Simulation summary

HSE12s run on GaN2Ti7 in Fm-3m finished: calculated bandgap energy = 0.0 eV
r²SCAN0 run on Mn2O6Zr in P-31m, at 5 GPa (remark: not the ground state) finished: calculated bandgap energy = 4.7 eV
r²SCANh run on PdSeSr2 in R-3m, on the lattice of Ba2PdSe finished: calculated bandgap energy = 1.3 eV
HSE run on CoNi3Ta2 in R-3m finished: calculated bandgap energy = 0.0 eV